Simulation summary

We ran DFT-PBEsol on IrRhCdAl in F4̄3m and found that its density of states within about 0.2 eV of the Fermi level is 0.315 states/eV per atom, its mean Fermi velocity is 7.406 10⁵ m/s, its shear modulus (Hill average) is 74.34 GPa, its Young's modulus (Hill average) is 199.0 GPa, its elastic constant C11 is 283.3 GPa and its elastic constant C12 is 165.7 GPa.
We ran DFT-PBEsol on PbSi3Ge4 in R3m (-2.25% biaxial strain in the (0001) plane) and found that its density of states within about 0.2 eV of the Fermi level is 0.197 states/eV per atom, its energy relative to the unstrained cell is 10.61 meV/atom and its mean in-plane stress, positive in tension is -3.053 GPa.
We ran DFT-PBEsol on BeCd3TeSe3 in R3m and found that its shear modulus (Hill average) is 19.72 GPa, its Young's modulus (Hill average) is 52.72 GPa, its highest zone-centre vibration of the computed cell is 423.5 cm⁻¹, its energy of mixing from BeCd3Se4 and BeCd3Te4 in the P-43m structure is 12.68 meV/atom, its Poisson's ratio (Hill average) is 0.337 and its longitudinal speed of sound in a polycrystal is 3.775 km/s.
When ZnV2O6 in Amm2 (-1% biaxial strain in the (001) plane) is calculated with HSE06+BSE, the binding energy of the lowest direct exciton is 1.282 eV and the energy of the lowest bright exciton is 2.224 eV.
When WTiMo₂C₄ in Pmm2 is calculated with SevenNet-0 (machine-learned potential), the energy of formation is -0.23 eV per atom.
We ran HSE06+D3(BJ) on NbBrCl in P3m1 (on the lattice of VBrCl) (remark: doubtful: a missing or small moment may come from starting with too little spin, or none; without LO-TO splitting) and found that its top optical phonon is 269 cm⁻¹.
When MnNi2SnN in P4/mmm is calculated with r²SCAN+rVV10, the density of states within about 0.4 eV of the Fermi level is 0.433 states/eV per atom, the spin polarisation near the Fermi level is 9.39 % and the largest spin moment on one atom is 2.877 μB.
When YPd₂Sn in Fm3̄m is calculated with DFT-r2SCAN (remark: without LO-TO splitting), the top optical phonon is 171 cm⁻¹.
When ordered BiSbS₀.₅Se₀.₅Te₂ in Cm (uniaxially strained by +2% along [001]) is calculated with optPBE-vdW, the energy relative to the unstrained cell is 1.909 meV/atom and the uniaxial stress, positive in tension is 0.946 GPa.
We ran DFT-PBEsol on Ga6Sb3Se2S in C2/m and found that its mean distance from Se to its 6 nearest neighbours is 2.738 Å and its mean distance from S to its 6 nearest neighbours is 2.658 Å.
We ran DFT-PBEsol on Sr2ScNbO6 in C2/m and found that its bulk modulus is 160 GPa.
We ran DFT-HSE06 on Hf₂GeN in P6₃/mmc ((0001) biaxial strain, ε = +2.4%) and found that its density of states within about 0.2 eV of the Fermi level is 0.351 states/eV per atom and its mean in-plane stress, positive in tension is 5.640 GPa.
When ordered Sn₀.₅Si₀.₅S₂ in I4̄ is calculated with PET-OMat-S (machine-learned potential), the energy of formation is -0.50 eV per atom.
When Sr₂CuZnO₄ in P4/mmm is calculated with PBEsol+DMFT (remark: doubtful: the run may have ended in a false, metastable or unconverged electronic or spin state), the largest lasting moment of a d shell in the paramagnet is 0.548 μB and the largest instantaneous moment of a d shell is 0.883 μB.
When CsAgZnTe₂ in I4̄m2 is calculated with BLYP (remark: doubtful: it includes the strain energy of another functional's geometry), the energy of formation is -0.57 eV per atom.
When K3La3S3Te2Se in Cm is calculated with DFT-PBEsol, the static permittivity is 13.1.